DFT results

When perovskite SrSnO3 ((001) film at +3% biaxial strain, space group Pnma, pseudocubic axes a ≤ b, single domain at 0 K and fixed strain) is calculated with r2SCAN+rVV10 with PBEsol's Born charges and ε∞ (remark: not checked against measurements), the lowest eigenvalue of ε(0) is 15.5, the middle eigenvalue of ε_static is 17.4 and the static dielectric constant εs (largest principal component) is 23.5.